Q: What does r2SCAN molecular dynamics give for the recoil ejection of H from the surface of Si0.5Ge0.5(100), with OH on each dimer's Si and H on its Ge, on alternate sides of the row (kick along the outward normal to the H atom, which has 1 H-O bond to the surface and is outermost, 1.22 nm² cell at 0 K, one trajectory after a recoil of 5.239 eV)?
A: The instantaneous restoring force experienced by H at time 1.81 fs is 5.37 eV/Å, the instantaneous restoring force experienced by H at time 4.31 fs is 2.99 eV/Å, the instantaneous restoring force experienced by H at time 9.4 fs is 0.51 eV/Å and the instantaneous restoring force experienced by H at time 17.12 fs is 0.05 eV/Å.

Task: estimate the r2SCAN molecular dynamics result for the recoil ejection of H from the surface of initially bare W(110), then modified (added H: 28.3 per nm²) (kick along the outward normal to the H atom, which has 1 H-W bond to the surface and is outermost, 0.85 nm² cell at 0 K, one trajectory after a recoil of 2.563 eV).
Answer: instantaneous restoring force experienced by H at time 2.6 fs 2.43 eV/Å, instantaneous restoring force experienced by H at time 6.39 fs 1.20 eV/Å, instantaneous restoring force experienced by H at time 12.83 fs 0.31 eV/Å, instantaneous restoring force experienced by H at time 22.17 fs 0.09 eV/Å and instantaneous restoring force experienced by H at time 31.54 fs 0.04 eV/Å

Task: estimate the r2SCAN molecular dynamics result for the recoil ejection of H from the surface of α-quartz SiO2(10-10) with 7.6 vicinal silanols per nm² (kick along the outward normal to the H atom, which has 1 H-O bond to the surface and is outermost, 1.31 nm² cell at 0 K, one trajectory after a recoil of 7.694 eV).
Answer: instantaneous restoring force experienced by H at time 1.42 fs 3.26 eV/Å, instantaneous restoring force experienced by H at time 3 fs 5.49 eV/Å, instantaneous restoring force experienced by H at time 4.98 fs 4.93 eV/Å, instantaneous restoring force experienced by H at time 8.35 fs 1.28 eV/Å and instantaneous restoring force experienced by H at time 13.93 fs 0.29 eV/Å

Q: What does r2SCAN molecular dynamics give for the recoil ejection of H from the surface of surface obtained by adding 1.7 HF units per nm² to clean Si(100) with p(2×2) dimer buckling (kick along the outward normal to the H atom, which has 1 H-Si bond to the surface and lies 0.07 Å below the highest atom, 1.18 nm² cell at 0 K, one trajectory after a recoil of 3.681 eV)?
A: The instantaneous restoring force experienced by H at time 2.14 fs is 2.94 eV/Å, the instantaneous restoring force experienced by H at time 4.97 fs is 2.40 eV/Å, the instantaneous restoring force experienced by H at time 9.24 fs is 0.79 eV/Å and the instantaneous restoring force experienced by H at time 15.36 fs is 0.32 eV/Å.

Q: What does r2SCAN molecular dynamics give for the recoil ejection of H from the surface of initially clean Cu(111) surface with H at a coverage of 18.2 × 10¹⁴ cm⁻² (kick along the outward normal to the H atom, which has 3 H-Cu bonds to the surface and is outermost, 0.66 nm² cell at 0 K, one trajectory after a recoil of 2.491 eV)?
A: The instantaneous restoring force experienced by H at time 2.55 fs is 1.75 eV/Å, the instantaneous restoring force experienced by H at time 5.75 fs is 1.89 eV/Å, the instantaneous restoring force experienced by H at time 10.77 fs is 0.56 eV/Å and the instantaneous restoring force experienced by H at time 16.95 fs is 0.23 eV/Å.